NbAs2 (001)/CoSi2 (111), coincidence cell 2
functional: r²SCAN+rVV10
work of interfacial separation: 2.86 J/m2
minimum distance across the interface d_min: 2.42 angstrom
ΔΦ (NbAs2 relative to CoSi2): -1.12 eV

Ti contact on BP (110)
functional: DFT-r2SCAN
interfacial energy σ: -0.204 J/m2

PbZrO3 (100)/Ba3V2O8 (01-12) heterointerface
functional: r²SCAN+rVV10 with HSE06 band edges
valence band discontinuity ΔEv (positive if higher in PbZrO3): 1.47 eV
conduction band discontinuity ΔEc (positive if higher in PbZrO3): -0.338 eV

Nb3B4 (001)/GaP (110) contact
functional: r²SCAN+rVV10 with HSE06 band edges
remark: this method failed a lab check: a barrier's change between two metals on one substrate
electron Schottky barrier: 1.58 eV
hole Schottky barrier: 0.634 eV